Calculated properties

[r2SCAN meta-GGA] intermetallic YNb2Fe9 [R-3m, no. 166]: G-modulus = 88 GPa, Young's modulus = 221 GPa
[r2SCAN meta-GGA] chalcopyrite cadmium tin phosphide [I-42d, no. 122]: G-modulus = 31 GPa, Young's modulus = 81 GPa
[r2SCAN+U] platinum vanadium oxide (PtVO4) [Cmmm, no. 65]: G-modulus = 113 GPa, Young's modulus = 296 GPa
[r2SCAN meta-GGA] intermetallic PtCu2 [P-3m1, no. 164]: G-modulus = 77 GPa, Young's modulus = 204 GPa